DFT results

At the transition-state theory with Eckart tunneling on PW6B95-D3(BJ)//ωB97X-D3(BJ) level, the gas-phase reaction Mo(MeCp)(CO)(NO) + SiH3OH → MoH(OSiH3)(MeCp)(CO)(NO) (second reactant: a molecular model of a lone silanol, in its smallest model; surface modeled: silica) (remark: not checked against measurements; overstated, as the saddle lies below the reactants) shows a log10(k_∞/cm³ molecule⁻¹ s⁻¹) at 100 °C of -13.3, a log10(k_∞/cm³ molecule⁻¹ s⁻¹) at 200 °C of -13.8, a log10(k_∞/cm³ molecule⁻¹ s⁻¹) at 300 °C of -14.0 and a log10(k_∞/cm³ molecule⁻¹ s⁻¹) at 400 °C of -14.2.
At the transition-state theory with Eckart tunneling on PW6B95-D3(BJ)//ωB97X-D3(BJ) level, the homogeneous gas reaction VOCl₃ + NH₃ → V(NH₂)(OH)Cl₃ (addition route) (remark: not checked against measurements; may be far slower at low pressure) shows a log10(k_∞/cm³ molecule⁻¹ s⁻¹) at 100 °C of -36.8, a log10(k_∞/cm³ molecule⁻¹ s⁻¹) at 200 °C of -32.0, a log10(k_∞/cm³ molecule⁻¹ s⁻¹) at 300 °C of -28.7 and a log10(k_∞/cm³ molecule⁻¹ s⁻¹) at 400 °C of -26.4.
According to transition-state theory with Eckart tunneling on PBE0-D3(BJ)//ωB97X-D3(BJ), the gas-phase silylation Mo(CH2CHCH2)Cp(CO)2 + Si2H6 → Mo(SiH3)Cp(CO)2 + SiH3CH2CHCH2 (remark: not checked against measurements) has a log10(k_∞/cm³ molecule⁻¹ s⁻¹) at 100 °C of -40.9, a log10(k_∞/cm³ molecule⁻¹ s⁻¹) at 200 °C of -35.5, a log10(k_∞/cm³ molecule⁻¹ s⁻¹) at 300 °C of -32.0 and a log10(k_∞/cm³ molecule⁻¹ s⁻¹) at 400 °C of -29.5.
At the transition-state theory with Eckart tunneling on ωB97M-V//ωB97X-D3(BJ) level, the gas-phase protolysis AlF3 + HI → AlF2I + HF (remark: this method missed its lab check on rates; overstated, as the saddle lies below the reactants) shows a log10(k_∞/cm³ molecule⁻¹ s⁻¹) at 100 °C of -14.1, a log10(k_∞/cm³ molecule⁻¹ s⁻¹) at 200 °C of -13.1, a log10(k_∞/cm³ molecule⁻¹ s⁻¹) at 300 °C of -12.7 and a log10(k_∞/cm³ molecule⁻¹ s⁻¹) at 400 °C of -12.6.